Calculated properties

r²SCAN+rVV10 run on fluorine-terminated germanium (111) with one Ge-F bond per top-layer atom, etch step (*Ge)3GeF + H(g) → (*Ge)2GeHF + *Ge• (H• breaking the Ge-Ge back bond), 1.25 nm² slab model (remark: its k-points omit Γ, so the gap may be too wide) finished: computed thin-slab energy gap with the products still on the surface, taking surface states into account = 0.21 eV
HSE06-D3(BJ)//r²SCAN+rVV10 run on bare siloxane-terminated α-quartz SiO2(0001), reaction NH3 → NH2* + H* (dissociative adsorption), lateral cell size 1.44 nm² (remark: another bond may react more easily; may be largely strain; one edge is a state of the slab's back) finished: computed E_LUMO − E_HOMO of the thin slab with the products on the surface (surface states counted) = 6.78 eV
HSE06-D3(BJ)//r²SCAN+rVV10 run on β-Si3N4(10-10) with a mixed termination of 4.5 NH2 nm⁻² and 4.5 NH nm⁻², etch step (*N)2SiF2 + HF(g) + HF(g) → (*N)SiF3 + *NH + HF(g) (HF breaking the Si-N back bond, with a second HF as the proton's relay; once the site has reacted with 1 HF), 1.32 nm² slab model finished: computed electronic gap of the starting thin slab model, counting surface states = 4.73 eV, highest occupied orbital energy of the initial slab on the absolute vacuum scale = -5.59 eV, position of the slab's lowest empty level prior to reaction, with the vacuum level set to zero = -0.86 eV, computed band gap of the thin slab at the transition state, including surface states = 4.98 eV, computed electronic band gap of the thin slab model at the end of the step, including surface states, with any evolved gas removed = 4.73 eV, highest occupied eigenvalue of the reacted slab, referenced to the vacuum level, with no gas-phase products present = -5.74 eV
HSE06-D3(BJ)//r²SCAN+rVV10 run on Si(100)-2×1 with the dangling bond of every dimer atom saturated by one Cl, etch step (*Si)2(*SiCl)Si• + PF5(g) → (*Si)2(*SiCl)SiF + PF4(g) (the dangling bond taking F from PF5), 1.18 nm² slab model (remark: its k-points omit Γ, so the gap may be too wide) finished: computed electronic gap of the starting thin slab model, counting surface states = 1.48 eV, highest occupied orbital energy of the initial slab on the absolute vacuum scale = -6.32 eV, position of the slab's lowest empty level prior to reaction, with the vacuum level set to zero = -4.84 eV, computed band gap of the thin slab at the transition state, including surface states = 0.63 eV, computed electronic band gap of the thin slab model at the end of the step, including surface states, with any evolved gas removed = 1.95 eV, highest occupied eigenvalue of the reacted slab, referenced to the vacuum level, with no gas-phase products present = -6.61 eV